an isolated pair of neutral P and Y atoms, lowest electronic state found, head-on collision, by centre-of-mass energy by scalar-relativistic CCSD(T) (remark: not checked against measurements; less sure, as one determinant describes the pair poorly) → classical turning point at 30 eV 1.319 angstrom